DFT results

Compound  Space group  Case  Method  Remark  Result
Magnéli phase V5O9  -  (10-2) face  r2SCAN+U+rVV10  -  IP 5.25 eV
MgSc2O4  Fd-3m  (100) face  r2SCAN+U+rVV10  may be polar  surface energy 2.15 J m⁻²
Cu2ZnGeTe2Se2  C2  -  r2SCAN+rVV10  -  modulus of elasticity in shear 28 GPa; Young's modulus E 73 GPa
AgZn4  P2_1/m  -  DFT-r2SCAN  -  mass per unit volume 8.38 g/cm³; E_hull (compound itself excluded from the hull) 5 meV per atom; cohesive energy Ec 1.78 eV/atom; density of states at the Fermi level 0.20 per eV per atom